| compound | system | method | remark | b(⁹¹Zr) (axial hf coupling, A∥ = a + 2b) [MHz] |
|---|---|---|---|---|
| baddeleyite (zirconia) | silver atom occupying a zirconium lattice site (AgZr), charge -2, spin 1/2, about C1 symmetry, nucleus: Zr with 7 O at 1.97 to 2.28 Å, 3.84 Å from the atom with the most spin | DD-PBE0 on HSE06 geometries | hardly checked against measurements for such a metal; the isotropic part lacks core polarization | -1.25 |